Relaxed structures from a DFT study of NiCp2 adsorbed on α-cristobalite SiO2(101) with 4.9 single silanols per nm²

They can include metastable forms and reference structures, such as a clean host or a free molecule. Learned potentials proposed many of the starting structures, and made any amorphous part.

A slab (C10H26NiO64Si32, net moment 2 μB), relaxed in r2SCAN+rVV10 with the first 40 atoms held:
133
Lattice="12.8567 0 0 -2.0524 12.6918 0 0 0 29" pbc="T T F"
H 7.08 2.814 5
H 3.353 5.987 5
H -0.375 9.16 5
H 8.755 12.333 5
H 1.73 0.184 5.474
H 10.859 3.357 5.474
H 7.132 6.53 5.474
H 3.405 9.703 5.474
O 5.86 1.102 6.332
O 2.133 4.275 6.332
O 11.262 7.448 6.332
O 7.535 10.621 6.332
Si 6.589 2.542 6.355
Si 2.862 5.715 6.355
Si -0.866 8.888 6.355
Si 8.264 12.061 6.355
Si 2.254 0.294 6.843
O 9.267 0.518 6.773
Si 11.383 3.467 6.843
O 5.539 3.691 6.773
Si 7.656 6.64 6.843
O 1.812 6.864 6.773
Si 3.929 9.813 6.843
O 10.941 10.037 6.773
O 0 2.816 6.898
O 9.129 5.989 6.898
O 5.402 9.162 6.898
O 1.675 12.335 6.898
Si 5.232 0.017 7.345
O 2.383 1.84 7.29
Si 1.505 3.19 7.345
O 11.512 5.013 7.29
Si 10.634 6.363 7.345
O 7.785 8.186 7.29
Si 6.907 9.536 7.345
O 4.058 11.358 7.29
O 7.806 2.577 7.414
O 4.078 5.75 7.414
O 0.351 8.923 7.414
O 9.48 12.096 7.414
Si 9.102 1.72 7.847
O 10.41 2.669 7.865
Si 5.38 4.893 7.852
O 6.681 5.85 7.862
Si 1.649 8.065 7.855
O 2.953 9.018 7.865
Si 10.776 11.239 7.851
O -0.772 12.188 7.867
O 5.266 0.623 8.84
O 1.544 3.798 8.839
O 10.683 7.008 8.819
O 6.932 10.171 8.828
O 8.865 1.156 9.338
O 5.205 4.327 9.353
O 1.44 7.503 9.357
O 10.544 10.687 9.353
O 9.259 5.288 10.195
O 5.472 8.494 10.222
Si 4.628 0.375 10.299
O 0.114 2.117 10.268
Si 0.906 3.532 10.295
Si 10.018 6.716 10.252
Si 6.265 9.906 10.27
O 1.772 11.655 10.284
O 3.621 1.591 10.632
O -0.127 4.731 10.624
O 8.973 7.898 10.591
O 5.257 11.11 10.63
Si 9.392 1.336 10.856
Si 5.692 4.534 10.885
Si 1.919 7.673 10.895
Si 11.031 10.84 10.886
O 10.857 0.676 10.988
O -0.35 10.207 11.049
O 7.17 3.931 11.116
O 3.4 7.072 11.095
O 9.544 2.892 11.268
O 5.796 6.099 11.277
O 2.006 9.227 11.335
O 5.782 0.37 11.43
Si 12.37 1.088 11.365
O 2.063 3.546 11.423
Si 8.723 4.278 11.353
O 11.174 6.734 11.384
Si 4.938 7.463 11.36
O 7.429 9.882 11.394
Si 1.181 10.616 11.371
O -1.715 12.385 11.359
Si 8.742 9.01 11.743
O 8.367 0.572 11.836
Si 3.406 2.713 11.786
O 4.651 3.748 11.829
Si -0.373 5.856 11.761
O 0.896 6.856 11.844
O 10.008 10.016 11.835
Si 5.073 12.229 11.795
O 12.484 1.856 12.794
O 8.951 5.007 12.798
O 5.09 8.17 12.822
O 1.354 11.363 12.807
H 9.854 4.961 13.146
O 3.195 2.007 13.227
O -0.742 5.135 13.172
H 8.65 7.315 13.19
H 5.984 8.21 13.185
O 8.443 8.259 13.158
H -1.004 8.62 13.202
H 3.595 1.139 13.339
H -0.372 4.256 13.321
H 4.668 10.624 13.281
O 4.971 11.536 13.251
H -0.211 1.331 13.589
H 0.928 10.961 13.577
H -0.668 12.506 13.614
H 9.694 11.619 14.151
C -0.773 8.605 14.256
H 1.425 9.035 14.313
C -1.074 12.3 14.592
C 0.499 8.863 14.843
C 10.46 11.851 14.878
H 10.11 8.147 15.183
C 11.164 8.342 15.305
Ni -0.961 10.348 15.53
C -0.372 12.414 15.825
H 2.703 0.048 15.944
C 0.359 8.766 16.254
C 10.35 11.692 16.284
C -0.992 8.44 16.539
H 9.478 11.34 16.813
C -1.258 12.035 16.867
H 1.143 8.919 16.979
H 11.438 8.313 17.522
H -1.019 12.001 17.919

A slab (C10H26NiO64Si32, net moment 2 μB), relaxed in r2SCAN+rVV10 with the first 40 atoms held:
133
Lattice="12.8567 0 0 -2.0524 12.6918 0 0 0 29" pbc="T T F"
H 7.08 2.814 5
H 3.353 5.987 5
H -0.375 9.16 5
H 8.755 12.333 5
H 1.73 0.184 5.474
H 10.859 3.357 5.474
H 7.132 6.53 5.474
H 3.405 9.703 5.474
O 5.86 1.102 6.332
O 2.133 4.275 6.332
O 11.262 7.448 6.332
O 7.535 10.621 6.332
Si 6.589 2.542 6.355
Si 2.862 5.715 6.355
Si -0.866 8.888 6.355
Si 8.264 12.061 6.355
Si 2.254 0.294 6.843
O 9.267 0.518 6.773
Si 11.383 3.467 6.843
O 5.539 3.691 6.773
Si 7.656 6.64 6.843
O 1.812 6.864 6.773
Si 3.929 9.813 6.843
O 10.941 10.037 6.773
O 0 2.816 6.898
O 9.129 5.989 6.898
O 5.402 9.162 6.898
O 1.675 12.335 6.898
Si 5.232 0.017 7.345
O 2.383 1.84 7.29
Si 1.505 3.19 7.345
O 11.512 5.013 7.29
Si 10.634 6.363 7.345
O 7.785 8.186 7.29
Si 6.907 9.536 7.345
O 4.058 11.358 7.29
O 7.806 2.577 7.414
O 4.078 5.75 7.414
O 0.351 8.923 7.414
O 9.48 12.096 7.414
Si 9.101 1.719 7.847
O 10.409 2.669 7.867
Si 5.38 4.893 7.852
O 6.681 5.85 7.862
Si 1.651 8.064 7.855
O 2.953 9.02 7.863
Si 10.778 11.239 7.855
O -0.774 12.19 7.865
O 5.238 0.643 8.833
O 1.54 3.807 8.834
O 10.669 7.003 8.824
O 6.942 10.18 8.822
O 8.856 1.15 9.336
O 5.208 4.325 9.353
O 1.464 7.49 9.354
O 10.567 10.682 9.358
O 9.266 5.28 10.22
O 5.476 8.498 10.201
Si 4.589 0.406 10.291
O 0.125 2.126 10.277
Si 0.9 3.548 10.29
Si 10.014 6.716 10.263
Si 6.266 9.91 10.254
O 1.748 11.681 10.283
O 3.588 1.62 10.645
O -0.13 4.753 10.612
O 8.961 7.891 10.61
O 5.246 11.106 10.605
Si 9.382 1.318 10.855
Si 5.697 4.541 10.883
Si 1.938 7.691 10.892
Si 11.044 10.851 10.897
O 10.854 0.677 10.981
O 7.169 3.928 11.126
O 3.418 7.092 11.13
O -0.338 10.236 11.098
O 9.523 2.869 11.284
O 5.814 6.108 11.259
O 2.041 9.255 11.28
O -1.716 12.399 11.35
O 5.768 0.404 11.399
Si 12.366 1.097 11.367
O 2.055 3.577 11.418
Si 8.721 4.267 11.37
O 11.172 6.746 11.391
Si 4.963 7.474 11.356
O 7.426 9.903 11.386
Si 1.197 10.628 11.392
Si 8.738 9.024 11.743
O 8.357 0.527 11.827
Si 3.402 2.754 11.798
O 4.651 3.776 11.838
Si -0.363 5.88 11.751
O 0.9 6.886 11.837
O 10.011 10.016 11.828
Si 5.027 12.227 11.756
O 12.513 1.885 12.784
O 8.959 4.97 12.825
O 5.199 8.19 12.807
O 1.317 11.28 12.875
H 9.871 4.938 13.149
H 6.105 8.123 13.142
H 8.117 11.668 13.118
O -0.712 5.153 13.168
O 8.389 8.313 13.169
H 2.204 11.439 13.217
O 4.74 11.505 13.185
O 3.303 2.101 13.272
H -0.335 4.275 13.301
H 8.717 7.415 13.298
H 4.977 10.573 13.259
H 2.696 1.367 13.394
H 12.118 1.479 13.568
C 8.577 12.18 13.947
H 9.21 1.172 14.319
H 10.398 10.956 14.363
C 10.123 0.66 14.579
C 9.783 11.809 14.606
H 6.472 9.452 15.225
C 12.075 0.058 15.645
C 11.019 1.012 15.628
Ni 8.12 11.714 15.982
C 6.776 10.018 16.092
H 5.24 11.633 16.207
H 0.045 0.04 16.338
H 10.901 1.839 16.312
C 6.124 11.168 16.614
H 8.638 8.967 16.728
C 7.925 9.761 16.887
C 6.872 11.622 17.735
C 7.985 10.752 17.904
H 6.643 12.484 18.342
H 8.747 10.837 18.663

A slab (C10H26NiO64Si32, net moment 2 μB), relaxed in r2SCAN+rVV10 with the first 40 atoms held:
133
Lattice="12.8567 0 0 -2.0524 12.6918 0 0 0 29" pbc="T T F"
H 7.08 2.814 5
H 3.353 5.987 5
H -0.375 9.16 5
H 8.755 12.333 5
H 1.73 0.184 5.474
H 10.859 3.357 5.474
H 7.132 6.53 5.474
H 3.405 9.703 5.474
O 5.86 1.102 6.332
O 2.133 4.275 6.332
O 11.262 7.448 6.332
O 7.535 10.621 6.332
Si 6.589 2.542 6.355
Si 2.862 5.715 6.355
Si -0.866 8.888 6.355
Si 8.264 12.061 6.355
Si 2.254 0.294 6.843
O 9.267 0.518 6.773
Si 11.383 3.467 6.843
O 5.539 3.691 6.773
Si 7.656 6.64 6.843
O 1.812 6.864 6.773
Si 3.929 9.813 6.843
O 10.941 10.037 6.773
O 0 2.816 6.898
O 9.129 5.989 6.898
O 5.402 9.162 6.898
O 1.675 12.335 6.898
Si 5.232 0.017 7.345
O 2.383 1.84 7.29
Si 1.505 3.19 7.345
O 11.512 5.013 7.29
Si 10.634 6.363 7.345
O 7.785 8.186 7.29
Si 6.907 9.536 7.345
O 4.058 11.358 7.29
O 7.806 2.577 7.414
O 4.078 5.75 7.414
O 0.351 8.923 7.414
O 9.48 12.096 7.414
Si 1.654 8.069 7.847
Si 9.104 1.718 7.853
O 10.407 2.672 7.865
Si 5.378 4.892 7.853
O 6.68 5.848 7.864
O 2.954 9.024 7.862
Si 10.779 11.237 7.852
O -0.776 12.193 7.863
O 5.274 0.667 8.816
O 1.492 3.814 8.838
O 10.652 6.991 8.831
O 6.927 10.178 8.823
O 8.895 1.139 9.347
O 1.484 7.506 9.349
O 10.59 10.643 9.342
O 5.181 4.324 9.354
Si 4.575 0.424 10.242
O 9.177 5.331 10.24
O 5.476 8.507 10.237
O 1.712 11.715 10.196
O 0.032 2.203 10.314
Si 0.841 3.606 10.302
Si 9.972 6.743 10.27
Si 6.254 9.93 10.262
O 3.566 1.64 10.555
O 8.957 7.96 10.595
O 5.228 11.131 10.595
O -0.128 4.845 10.664
Si 9.37 1.336 10.883
Si 5.654 4.522 10.89
Si 1.943 7.757 10.88
Si 11.058 10.868 10.877
O 10.833 0.705 11.111
O 7.123 3.912 11.136
O -0.321 10.268 11.134
O 3.4 7.125 11.171
O 2.086 9.326 11.236
O -1.685 12.438 11.223
O 9.496 2.901 11.261
O 5.762 6.088 11.28
Si 1.218 10.682 11.35
O 5.718 0.422 11.386
Si 12.368 1.107 11.398
O 2.025 3.595 11.41
Si 8.673 4.283 11.377
O 11.109 6.753 11.415
Si 4.957 7.481 11.387
O 7.413 9.952 11.391
Si 3.345 2.722 11.739
Si 8.735 9.085 11.74
Si 4.99 12.254 11.74
O 8.309 0.56 11.83
O 4.606 3.733 11.839
Si -0.375 5.985 11.797
O 0.857 7.032 11.819
O 10.01 10.077 11.826
O 8.888 4.964 12.84
O 5.205 8.178 12.842
O 1.448 11.396 12.802
O 12.514 1.687 12.903
O 3.057 1.948 13.142
H 2.744 5.414 13.056
H 2.354 11.353 13.141
H 3.274 1.008 13.18
H 0.55 1.84 13.232
H 6.115 8.139 13.169
O 8.371 8.371 13.16
O 4.631 11.528 13.155
H 9.739 4.82 13.27
O -0.64 5.359 13.264
H 5.019 10.662 13.319
H 8.809 7.54 13.371
H 0.126 5.171 13.827
H 6.265 5.55 13.861
C 2.496 5.569 14.093
H 2.918 7.741 14.37
H 5.502 3.121 14.702
H 1.942 3.521 14.803
C 2.589 6.803 14.792
C 5.996 5.288 14.872
C 2.048 4.575 15.013
C 5.601 4 15.32
Ni 3.966 5.379 15.644
C 5.957 6.173 15.984
H 6.183 7.228 15.966
C 2.209 6.573 16.141
C 1.874 5.201 16.279
C 5.319 4.087 16.711
H 2.189 7.311 16.928
C 5.539 5.43 17.122
H 1.567 4.71 17.19
H 4.98 3.278 17.34
H 5.397 5.82 18.117
